DFT results

| formula | case | functional | remark | Ead (negative values indicate attraction to the surface) [eV] |
|---|---|---|---|---|
| Mo(C₆H₆)₂ on a-SiO₂ with 4.1 F per nm² | intact molecule, surface coverage 0.69 nm^-2 | r²SCAN+rVV10 | not checked against measurements; one small patch, and a learned potential made the glass; the surface is metastable, as it has a lower form | -0.64 |
| adsorbed CH₂F₂ on unpassivated Si(100) with a p(2×2) buckled-dimer reconstruction | intact molecule, surface coverage 0.85 nm^-2 | r²SCAN+rVV10 | this method missed its lab check | -0.32 |